When tetragonal intermetallic MnFe2Ru (I4/mmm, No. 139) is calculated with r²SCAN, the μ_0M_s is 0.57 T and the degree of spin polarisation at the Fermi energy is -6 %.
When orthorhombic intermetallic HfTiFe (Imma, No. 74) is calculated with r²SCAN, the μ_0M_s is 0.056 T and the degree of spin polarisation at the Fermi energy is 34 %.
When C12H12Cl2CuN2O10 (P-1) is calculated with r2SCAN+rVV10, the μ_0M_s is 0.030 T.
When monoclinic copper ruthenium oxide (CuRuO4) (P21/c, No. 14) is calculated with r2SCAN+U, the μ_0M_s is 0.13 T and the degree of spin polarisation at the Fermi energy is 49 %.